First-principles data

zinc oxide, iron interstitial (Fe_{i}), charge state +3, 5 unpaired electrons / r²SCAN / distance from Fe to Zn (the nearest Zn) 2.60 Å / stretching force constant between Fe and Zn (the nearest Zn) 4.3 eV/Å²